Calculated properties

Compound  Space group  System  Theory  Remark  Result
Ir2CoAl4  P4/mmm  -  r2SCAN+rVV10  -  enthalpy of formation -0.79 eV/atom
ZrWS3Se  Pm  +1.5% uniaxial strain along [001]  r2SCAN+rVV10  -  electronic density of states near the Fermi level (within about 0.2 eV) 0.561 states/eV per atom; total energy per atom referenced to zero strain 2.094 meV/atom; uniaxial stress (tension positive) 2.150 GPa
HfWV2Si4  Pmm2  -  DFT-HSE06  -  cell volume per atom 14.5 Å³ per atom
zinc-blende MgSe  -  -  DFT-PBEsol  -  median of the energy distribution of optical transitions 5.892 eV
Cd2SiGeP3Sb  P1  -  PET-MAD-S 1.6+D3(BJ) (machine-learned potential)  -  modulus of rigidity (Hill average) 31.71 GPa; Young's modulus (Voigt–Reuss–Hill average) 82.32 GPa; ν (Hill average) 0.298; aggregate compressional wave velocity VP 4.799 km s⁻¹; transverse elastic wave velocity in the polycrystal 2.574 km s⁻¹; θD from the mean sound velocity 299.0 K
Mo3VS8  Pmm2  -  r2SCAN+rVV10  -  unit-cell parameter a 3.174 Å; b 12.22 Å; unit cell dimension c 5.505 Å; density 4.632 g cm⁻³; mean NN distance 2.380 Å
BiAsSb2S3Te3  Pm  -  HSE06+D3(BJ)  -  reflectance at 589 nm 54.72 %; refractive index at a wavelength of 589 nm 5.454; extinction coefficient κ (λ = 589 nm) 2.555; refractive index at a wavelength of 193 nm 1.002; extinction coefficient κ (λ = 193 nm) 1.735
In3Ga2NAs4  Cm  -  SCAN+rVV10  -  enthalpy of formation -0.23 eV/atom
Ta5Ir4Pd  P4/mmm  -  DFT-PBEsol  -  enthalpy of formation -0.55 eV/atom
Ga4AlN2As3  R3m  -  DFT-PBEsol  -  enthalpy of formation -0.21 eV/atom
BeIn2SiN4  I-42m  -  DFT-r2SCAN  -  electron effective mass m* 0.22 m₀
ZnHg2SSe2  P3m1  at 1.5 GPa  MS-B86bl  -  electronic density of states near the Fermi level (within about 0.2 eV) 0.425 states/eV per atom
Hf2VS6  R-3  at 2 GPa  r2SCAN+D3(BJ)  -  cell volume per atom 19.6 Å³ per atom
Al3NiS6  R-3  -  DFT-PBEsol  -  cell volume per atom 16.7 Å³ per atom
MnFe4Al3  P4/mmm  -2% uniaxial strain along [001]  DFT-r2SCAN  doubtful: it relaxed to a cell whose proportions differ from the given one's by over 8%  net magnetization 1.50 Bohr magnetons per atom
NbRu2Al  Pm-3m  -  DFT (LDA)  doubtful: it includes the strain energy of another functional's geometry  energy relative to the Fm-3m ordering 59.77 meV/atom